Compound & Space group & System & Functional & Remark & Result \\
\hline
Sc$_{4}$NiPt$_{3}$Se$_{14}$ & No. 166 & - & mBEEF & doubtful: it includes the strain energy of another functional's geometry & heat of formation -0.89 eV atom⁻¹ \\
La$_{5}$TaNbO$_{12}$ & No. 5 & - & DFT (PBEsol) & - & heat of formation -3.38 eV atom⁻¹ \\
AgInTiS$_{3}$ & - & thin (010)-oriented layer, ~8 Å thick, indexed on the ordered crystal's axes & r2SCAN meta-GGA & - & computed VBM–CBM gap 0.00 eV \\
Al$_{4}$CO$_{4}$ & No. 36 & Pb replacing Al (site 3 of 3), doped with 6.25% lead & HSE06 hybrid DFT & - & computed largest energy gap near the Fermi level 1.763 eV; computed gap between the highest occupied and lowest unoccupied levels 1.557 eV; total magnetization of the cell 1 μ_B; max. atomic spin moment m$_{s}$ 0.320 μ_B \\
AgGeInS4 & I-4 & Pb-for-In substitution (PbIn), on 1 of 5 sublattice sites & r2SCAN meta-GGA & - & a-axis length 5.943 Å; unit-cell parameter c 10.01 Å; average bond length at the dopant site (4 nearest neighbors) 2.708 Å; volumetric strain based on volume per atom 1.705 % \\
MgPb$_{3}$S$_{3}$Se & No. 1 & neutral vacancy on the Pb sublattice (site 2 of 3), relative to the pure elements, supercell of 32 atoms & DFT (PBEsol) & - & formation enthalpy 2.17 eV \\
Y$_{2}$PdGe & No. 11 & - & MGGAC & - & electronic density of states near the Fermi level (within about 0.2 eV) 0.190 states/eV per atom \\
LaAlO$_{3}$ & No. 74 & Ge replacing Al, doped with 25% germanium & PBE0 & doubtful & total magnetization of the cell 0.222 μ_B; max. atomic spin moment m$_{s}$ 0.026 μ_B \\
Ti$_{2}$Ni$_{2}$Al (1 0 1) surface & No. 127 & film thickness 9.6 Å & HSE06 hybrid DFT & - & electronic density of states near the Fermi level (within about 0.2 eV) 0.448 states/eV per atom \\
FeNi$_{2}$ & - & thin (001)-oriented layer, film thickness ~9 Å & HSE06 hybrid DFT & - & computed VBM–CBM gap 0.00 eV \\
TiNb$_{2}$Sb & No. 131 & Pb replacing Sb, 1-in-8 replacement & HSE06 hybrid DFT & - & ΔE$_{sub}$ 1.56 eV \\
CsAlSe$_{2}$ & No. 40 & - & DFT (PBEsol) & - & electron effective mass 0.31 m0 \\
Mn2Fe3Co2 & C2/m & (110) surface, 7.6 Å film & HSE06 hybrid DFT & - & electronic density of states near the Fermi level (within about 0.2 eV) 0.334 states/eV per atom; spin polarization P close to the Fermi level -22.85 %; max. atomic spin moment m$_{s}$ 4.139 μ_B \\
Zr4PtGa & P4/mcc & (101) surface, 6.3 Å film & DFT (PBEsol) & - & electron work function 3.79 eV \\
HfPt3Se8 & - & Fe substituting for Pt (site 2 of 2) in a sheet, 1 in 9 & HISS & doubtful: the moment doesn't fit the electron count, so bands are partly filled on this k-mesh & computed largest energy gap near the Fermi level 1.336 eV; computed gap between the highest occupied and lowest unoccupied levels 0.000 eV; total magnetization of the cell 1.414 μ_B; max. atomic spin moment m$_{s}$ 1.348 μ_B \\
Y2ZnMnO6 & C2/m & Sb substituting for Mn, 1 in 4 & DFT (PBEsol) & - & total magnetization of the cell 8 μ_B; max. atomic spin moment m$_{s}$ 2.260 μ_B \\